Simulation summary

Compound & System & Method & Remark & Result \\
\hline
bare W(110) & one impact of a neutral 25 eV Xe atom, incident along the normal, aimed at a point 0.1 Å from the highest W atom, on a line that passes 0.10 Å from W at the top and 1.48 Å from W 2.1 Å below the top, slab at 0 K & r2SCAN molecular dynamics & not checked against measurements; one trajectory, not a mean & N$_{broken}$ (slab bonds, final) 0.00 \\
bare amorphous Al2O3 & one impact of a neutral 50 eV Ar atom, incident along the normal, aimed at a point 0.1 Å from the highest Al atom, on a line that passes 0.10 Å from Al 0.5 Å below the top and 1.69 Å from O at the top, slab at 0 K & r2SCAN molecular dynamics & not checked against measurements; one trajectory, not a mean; a learned potential made the glass & number of slab bonds broken and not re-formed between the remaining atoms after relaxation 1; number of new slab bonds among the atoms that stay, after relaxing 2 \\
β-Si$_{3}$N$_{4}$(0001) slab carrying 6.0 NH$_{2}$ and 6.0 NH per square nanometer & one impact of a neutral 50 eV Ar atom, incident along the normal, on a line that passes 1.55 Å from H 0.1 Å above the top and 0.40 Å from H 0.8 Å below the top, slab at 0 K & r2SCAN molecular dynamics & not checked against measurements; a longer run might end differently; one trajectory, not a mean & N$_{broken}$ (slab bonds, final) 0.00 \\
silicon (100)-(2×1) whose dimers each carry one OH and one hydrogen, with all OH on one side of the row & one impact of a neutral 25 eV Ar atom, incident along the normal, aimed at a point 0.1 Å from the highest Si atom, on a line that passes 0.97 Å from H 2.0 Å above the top and 0.73 Å from O 1.5 Å above the top, slab at 0 K & r2SCAN molecular dynamics & not checked against measurements; a longer run might end differently; one trajectory, not a mean & number of slab bonds broken and not re-formed between the remaining atoms after relaxation 5; number of new slab bonds among the atoms that stay, after relaxing 5 \\
(2×1)-reconstructed Si$_{0.5}$Ge$_{0.5}$(100) surface with every dimer atom capped by a single Cl & one impact of a neutral 25 eV Ar atom, incident along the normal, aimed at a point 0.1 Å from the highest Si atom, on a line that passes 0.64 Å from Cl 1.9 Å above the top and 0.10 Å from Si at the top, slab at 0 K & r2SCAN molecular dynamics & not checked against measurements; a longer run might end differently; one trajectory, not a mean & number of slab bonds broken and not re-formed between the remaining atoms after relaxation 1; number of new slab bonds among the atoms that stay, after relaxing 2 \\
free monolayer of h-BN & one impact of a neutral 50 eV Ar atom, incident along the normal, aimed at a point 0.1 Å from the highest B atom, on a line that passes 0.10 Å from B at the top and 1.38 Å from N at the top, slab at 0 K & r2SCAN molecular dynamics & not checked against measurements; one trajectory, not a mean & number of slab bonds broken and not re-formed between the remaining atoms after relaxation 0.00 \\
surface-fluorinated monoclinic HfO$_{2}$($\bar{1}$11) (F areal density 18.3 nm⁻²) & one impact of a neutral 25 eV Ne atom, incident along the normal, aimed at a point 0.1 Å from the highest Hf atom, on a line that passes 0.54 Å from F 1.8 Å above the top and 0.10 Å from Hf at the top, slab at 0 K & r2SCAN molecular dynamics & not checked against measurements; one trajectory, not a mean & number of slab bonds broken and not re-formed between the remaining atoms after relaxation 8; number of new slab bonds among the atoms that stay, after relaxing 8 \\